Computed values

Q: What does r2SCAN+SOC give for Rh<sub>8</sub>ZrSb<sub>2</sub> (Immm, #71)?
A: The calculated band gap is 0.00 eV.

Q: What does DFT (LDA) give for an iron-on-iridium substitution (FeIr) (next to 3 Al and 6 Th) in AlIrTh (P31m, #157) (1 out of 9)?
A: The density of states within about 0.4 eV of the Fermi level is 0.696 states/eV per atom.

Q: What does TASK give for Cu<sub>6</sub>CaO<sub>8</sub> (Fm-3m, #225)?
A: The density of states within about 0.4 eV of the Fermi level is 0.463 states/eV per atom.

Task: estimate the DFT-PBEsol result for a (1 1 1) slab of AuCu3-type In<sub>3</sub>Yb (d<sub>slab</sub> = 5.3 Å) (remark: doubtful).
Answer: work function 3.63 eV

Q: What does HISS give for a hafnium-on-titanium substitution (HfTi) in NbTi<sub>2</sub>Mg (P4/mmm, #123) (1 out of 16)?
A: The density of states within about 0.4 eV of the Fermi level is 0.895 states/eV per atom.

Q: What does DFT-r2SCAN give for Ni<sub>6</sub>Fe<sub>5</sub>Mn (C2/m, #12)?
A: The volume is 11.4 Å³ per atom.

Task: estimate the DFT (LDA) result for the (110) surface of pyrite-type MgTe2 (Pa-3) (12.4 Å film).
Answer: electron affinity 4.12 eV

Task: estimate the HISS result for a (1 1 0) slab of Au<sub>3</sub>PdHf<sub>2</sub> (P4mm, #99) (d<sub>slab</sub> = 9.9 Å).
Answer: work function 4.70 eV

Q: What does rev-vdW-DF2 give for a tantalum-on-molybdenum substitution (TaMo) in MoScMgO<sub>4</sub> (Imma, #74) (dopant: Ta, 25%)?
A: The density of states within about 0.4 eV of the Fermi level is 0.370 states/eV per atom.

Q: What does EAM (force field) give for the (001) surface of NiTi (P21/m) (9.3 Å film)?
A: The surface energy is 1.71 J/m².

Q: What does DFT-r2SCAN give for a zinc-on-silver substitution (ZnAg) in AgRaSF (P4/nmm, #129) (1 out of 8)?
A: The substitution energy is 0.65 eV.

Task: estimate the DFT-r2SCAN result for a tellurium-on-selenium substitution (TeSe) (site 1 of 2) in CuBSe<sub>2</sub> (Pna2<sub>1</sub>, #33) (1 out of 16).
Answer: substitution energy 0.84 eV

Q: What does HSE12s give for a neutral boron monovacancy (VB) in FeTa<sub>2</sub>B<sub>2</sub> (P4/mbm, #127) (30-atom host supercell)?
A: The density of states within about 0.4 eV of the Fermi level is 0.240 states/eV per atom, the spin polarisation near the Fermi level is -0.75 %, the net spin moment of the cell is 14.09 μB and the largest spin moment on one atom is 3.147 μB.

Task: estimate the r2SCAN+SOC result for a neutral copper monovacancy (VCu) (site 3 of 4) in Cu<sub>5</sub>NiPt<sub>2</sub> (Pmmm, #47) (32-atom supercell, elemental reference states) (remark: doubtful: it includes the strain energy of another functional's geometry).
Answer: formation energy 1.34 eV

Task: estimate the r2SCAN+D3(BJ)-ATM result for a (11-20) slab of ScYAsTe (R3m, #160) (d<sub>slab</sub> = 8.0 Å).
Answer: work function 3.43 eV

Task: estimate the WC result for a (11-20) film of ZnLa<sub>3</sub>N (film thickness ~11 Å, plane indexed on the ordered lattice).
Answer: calculated band gap 0.00 eV

Task: estimate the DFT-PBEsol result for Y<sub>4</sub>SeS<sub>2</sub> (R-3m, #166).
Answer: calculated band gap 0.00 eV

In experiments on undoped PbO2 (β, P42/mnm), the optical gap is 1.7 eV.
Q: What does DFT-HSE06 give for an aluminum-on-lead substitution (AlPb) in α-PbO<sub>2</sub> (Pbcn, #60) (1 out of 8)?
A: The calculated widest gap near the Fermi level is 0.654 eV, the calculated gap between filled and empty levels is 0.654 eV, the net spin moment of the cell is 1 μB and the largest spin moment on one atom is 0.493 μB.

Q: What does DFT-PBEsol give for SnCu<sub>2</sub>P<sub>2</sub> (P-3m1, #164) (remark: without LO-TO splitting)?
A: The highest zone-center phonon frequency is 306 cm⁻¹.

Task: estimate the DFT-r2SCAN result for Co<sub>3</sub>Mo<sub>2</sub>Si<sub>4</sub> (Imm2, #44).
Answer: volume 13.5 Å³ per atom

Task: estimate the DFT-r2SCAN result for AgNa<sub>2</sub>PO<sub>4</sub> (I-42m, #121).
Answer: calculated smallest direct gap 3.059 eV

Task: estimate the PBEsol+D3(BJ) result for a (11-20) slab of ZnBaGe (P6<sub>3</sub>/mmc, #194) (d<sub>slab</sub> = 8.8 Å) (remark: doubtful: the gap is so narrow that the bands may be crossed or inverted).
Answer: calculated band gap 0.08 eV

Q: What does MVS give for a bismuth-on-selenium substitution (BiSe) in MgSe (P4<sub>2</sub>/mnm, #136) (1 out of 16)?
A: The net spin moment of the cell is 0.997 μB and the largest spin moment on one atom is 0.423 μB.

Task: estimate the DFT-PBEsol result for a neutral tellurium interstitial (Te<sub>i</sub>) in Zn<sub>3</sub>CdS<sub>3</sub>Te (Cm, #8) (32-atom supercell, elemental reference states).
Answer: formation energy 1.98 eV

Q: What does DFT-PBEsol give for the (001) surface of YPdGa (Pnma) (11.3 Å film)?
A: The work function is 3.25 eV.

Q: What does PET-OMAD-S (machine-learned potential) give for LiSn7Se8 (I4/mmm) (far pair)?
A: The interaction energy of the pair (negative for attraction) is 0.103 eV.

Q: What does DFT-HSE06 give for the (10-10) surface of SrNiSi2 (R-3m) (6.7 Å film) (remark: doubtful: it includes the strain energy of another functional's geometry)?
A: The surface energy is 1.28 J/m².

Task: estimate the LDA (VWN) result for a neutral vanadium-on-tantalum antisite in MnVTa (Imma, #74) (36-atom host supercell).
Answer: net spin moment of the cell 0.000 μB and largest spin moment on one atom 0.000 μB

Q: What does HISS give for a copper-on-rhodium substitution (CuRh) (site 2 of 3) in Rh<sub>3</sub>Ru<sub>11</sub> (P3m1, #156) (dopant: Cu, 16.7%) (remark: doubtful: the differences between the cells may be largely numerical noise or rounding)?
A: The density of states within about 0.4 eV of the Fermi level is 0.655 states/eV per atom.

Task: estimate the DFT-PBEsol result for La<sub>4</sub>PoTe<sub>3</sub> (Pm-3m, #221).
Answer: volume 33.2 Å³ per atom

Q: What does HSE06+D3 give for a sheet of HfS2 (R-3m) (1 layer)?
A: The mean distance to the nearest neighbour is 2.535 Å, the height between the outermost atoms is 2.869 Å and the lattice constant a is 3.621 Å.

Q: What does DFT-PBEsol give for PtCaO<sub>3</sub> (P6<sub>3</sub>22, #182) (remark: doubtful)?
A: The mean electron effective mass is 1.78 electron masses.